Formula & Method & Remark & Result \\
\hline
InSe/SnS vdW heterojunction & r2SCAN+rVV10 & - & binding energy between the layers 15.19 meV/Å²; d_int 3.404 angstrom; interface dipole Δ 0.031 eV \\
SnSe monolayer in contact with TiSe2 & r2SCAN+rVV10 with HSE06 band edges & this method failed a lab check: a barrier's change between two contacts, against spectra & electron Schottky barrier 1.526 eV; hole Schottky barrier 0.019 eV \\
P-6m2 WN(10-12) on P4mm BaTiO3(100) & r2SCAN+rVV10 & - & closest atomic contact across the interface 1.91 angstrom; interface dipole Δ -0.02 eV \\
InAs/In0.8125Al0.1875As0.9375P0.0625 interface, coherently strained to (110)-oriented InAs & HSE06+SOC & - & conduction band offset of In0.8125Al0.1875As0.9375P0.0625 with respect to InAs 0.194 eV; valence band offset of InAs with respect to In0.8125Al0.1875As0.9375P0.0625 0.067 eV; computed E_g(InAs) 0.300 eV; computed E_g(In0.8125Al0.1875As0.9375P0.0625) 0.561 eV \\